MgZn2CdTe2Se2 (Pm, #6) by r2SCAN => hole eff. mass (directional harmonic avg.) 0.280 m0, max. Γ phonon freq. (computed cell) 265.4 cm⁻¹
In2SeS (R3m, #160) by r²SCAN+rVV10 => hole eff. mass (directional harmonic avg.) 0.291 m0